optB86b-vdW+SOC predicts that CeAl₂Ge₂ (11-20) [P-3m1] (8.5 Å film) has a density of states within about 0.2 eV of the Fermi level of 1.797 states/eV per atom, a largest spin moment on one atom of 0.849 μB and a largest orbital moment on one atom, in size of 0.668 μB.

r2SCAN+SOC gives Nb₄Ru (100) [C2/m] (12.9 Å film) a density of states within about 0.2 eV of the Fermi level of 0.898 states/eV per atom.

r²SCAN gives a (110) thin film of SrLaAgIn (about 8 Å thick, with Zn for the outermost In) a density of states within about 0.2 eV of the Fermi level of 0.835 states/eV per atom.

GGA-PBEsol predicts that the (100) surface of Ga3NAsSb [Imm2] (5.6 Å film) has a density of states within about 0.2 eV of the Fermi level of 0.246 states/eV per atom.

r²SCAN predicts that TaW₃ [Immm] has a density of states within about 0.2 eV of the Fermi level of 0.349 states/eV per atom and a mean Fermi velocity of 7.899 10⁵ m/s.

DFT-LDA gives Mo₂CoB₂ (100) [Immm] (11.0 Å film) a density of states within about 0.2 eV of the Fermi level of 0.714 states/eV per atom.

r²SCAN predicts that In₂Te (100) [C2/m] (12.9 Å film) has a density of states within about 0.2 eV of the Fermi level of 0.304 states/eV per atom.

r2SCAN+SOC predicts that NbZnGa (100) [P4/nmm] (9.2 Å film) has a density of states within about 0.2 eV of the Fermi level of 0.541 states/eV per atom.

GGA-PBEsol predicts that Hf₂V₃Fe (10-10) [P6₃/mmc] (4.4 Å film) has a density of states within about 0.2 eV of the Fermi level of 1.434 states/eV per atom.

GGA-PBEsol gives Ca₂Cr₃O₈ (110) [C2/m] (5.1 Å film) a density of states within about 0.2 eV of the Fermi level of 0.365 states/eV per atom and a spin polarisation near the Fermi level of 99.99 %.

DFT-LDA gives Sn₂Si₅C [Cm] a density of states within about 0.2 eV of the Fermi level of 0.048 states/eV per atom.

AM05 gives the (100) surface of CaCu2Al2 [P4/nmm] (4.1 Å film) (remark: doubtful) a density of states within about 0.2 eV of the Fermi level of 0.597 states/eV per atom.

optPBE-vdW gives Pt₄Au (101) [I4/m] (10.0 Å film) a density of states within about 0.2 eV of the Fermi level of 1.535 states/eV per atom.

GGA-PBEsol gives MoNiCu₂ (110) [P4mm] (5.5 Å film) (remark: doubtful) a density of states within about 0.2 eV of the Fermi level of 0.987 states/eV per atom.

GGA-PBEsol predicts that IrCu₃ (100) [P4/nmm] (5.4 Å film) has a density of states within about 0.2 eV of the Fermi level of 0.801 states/eV per atom.

DFT-LDA gives a sheet of NbWS3Se [P21/m] (1 layer) a density of states within about 0.2 eV of the Fermi level of 0.451 states/eV per atom.

HSE predicts that Zr₂B (11-20) [R3m] (9.5 Å film) (remark: doubtful: the cells may differ in a second way, such as a distortion that only some of them made, so their differences needn't come from the stated change) has a density of states within about 0.2 eV of the Fermi level of 0.623 states/eV per atom.

HSE gives WNiSi (001) [Pnma] (13.9 Å film) a density of states within about 0.2 eV of the Fermi level of 0.395 states/eV per atom.

GGA-PBEsol predicts that a (001) thin film of ZrMnGe (about 14 Å thick (on the ordered crystal's own axes), with Ti for the outermost Zr) has a density of states within about 0.2 eV of the Fermi level of 0.603 states/eV per atom.

DFT-LDA predicts that Sr₂Ga₃ (001) [Cmcm] (8.6 Å film) has a density of states within about 0.2 eV of the Fermi level of 0.716 states/eV per atom.

r²SCAN gives Pd₅Te (010) [Cmmm] (11.5 Å film) a density of states within about 0.2 eV of the Fermi level of 0.620 states/eV per atom.

r²SCAN gives TiTaMo₄ (100) [Cmmm] (8.9 Å film) (remark: doubtful) a density of states within about 0.2 eV of the Fermi level of 0.788 states/eV per atom.

TM gives Ti₃InS₆ [R-3] a density of states within about 0.2 eV of the Fermi level of 0.420 states/eV per atom.

DFT-LDA predicts that Ca₃CuIn₃Si₂ (10-10) [P-62m] (6.2 Å film) has a density of states within about 0.2 eV of the Fermi level of 0.877 states/eV per atom.

GGA-PBEsol predicts that V₅Mn₆Si (010) [Cmmm] (6.0 Å film) (remark: doubtful) has a density of states within about 0.2 eV of the Fermi level of 1.166 states/eV per atom, a spin polarisation near the Fermi level of -30.78 % and a largest spin moment on one atom of 1.557 μB.

DFT-LDA predicts that Sc₄Zr₅ (101) [I4/mmm] (8.1 Å film) has a density of states within about 0.2 eV of the Fermi level of 1.474 states/eV per atom.

GGA-PBEsol predicts that CoPtNi₂Al₄ (110) [P4mm] (6.1 Å film) has a density of states within about 0.2 eV of the Fermi level of 0.519 states/eV per atom, a spin polarisation near the Fermi level of -9.19 % and a largest spin moment on one atom of 0.436 μB.

EV93 predicts that Sc₄Pt₂Ag (0001) [R-3m] (14.8 Å film) has a density of states within about 0.2 eV of the Fermi level of 0.817 states/eV per atom.

WC gives a (110) thin film of tin arsenide (about 12 Å thick) a density of states within about 0.2 eV of the Fermi level of 0.439 states/eV per atom.

GGA-PBEsol gives Ta8Zn [I4/mmm] a density of states within about 0.2 eV of the Fermi level of 0.904 states/eV per atom, a shear modulus (Hill average) of 48.91 GPa, a Young's modulus (Hill average) of 135.4 GPa, an elastic constant C11 of 229.5 GPa, an elastic constant C12 of 203.2 GPa and an elastic constant C13 of 155.7 GPa.

r2SCAN-L gives NiAu₄ [I4/m] a density of states within about 0.2 eV of the Fermi level of 0.480 states/eV per atom.

r²SCAN gives orthorhombic SrCuO₂ (100) (8.9 Å film) a density of states within about 0.2 eV of the Fermi level of 0.264 states/eV per atom.